vdW-DF2 gives OH on W(110) with one threefold-hollow O per two surface W atoms in a (2×1) arrangement (molecular adsorbate, areal density 0.88 nm⁻²) a shortest bond from adsorbate O to surface W of 2.18 Å.
r2SCAN+rVV10 gives acetic acid adsorbed on bare monoclinic WO3(001) (molecular adsorbate, areal density 0.92 nm⁻²) a shortest bond from adsorbate O to surface W of 2.20 Å, a shortest H···acceptor distance in an O-H···O hydrogen bond from the adsorbate of 1.73 Å, a largest change in d(C–O) from the free to the adsorbed molecule of -0.050 Å, a largest change in d(O–H) from the free to the adsorbed molecule of 0.025 Å and a largest change in C–C bond distance upon adsorption of -0.015 Å.